Calculated properties

1. ZrCp2Me2 adsorbed on α-cristobalite SiO2(101) with 4.9 single silanols per nm², coverage 0.61 per nm², intact: r²SCAN+rVV10 (remark: this method missed its lab check) adsorption energy (negative if bound) -0.87 eV